a-InGaZnO4 (cooling rate 270 K/ps), In atom (neighbours O at 2.09, 2.12, 2.12, 2.22, 2.22 and 2.34 Å; nearest metal Ga at 3.13 Å; 4.75 Å from the defect) at an O vacancy (charge +1; the missing O was bonded to 1 In, 1 Ga and 1 Zn; nearest metals Zn at 1.7 Å, Ga at 2.1 Å, In at 2.5 Å, Ga at 3.2 Å and Ga at 3.5 Å) / LAK on r²SCAN geometries (remark: a learned potential made the glass; this form is never the stable one in HSE06) / s-projected atomic spin population (PAW sphere) 0.002 electrons / p-orbital spin population in the atom's PAW sphere 0.002 electrons / spin-up minus spin-down d occupation in the atom's PAW sphere 0.001 electrons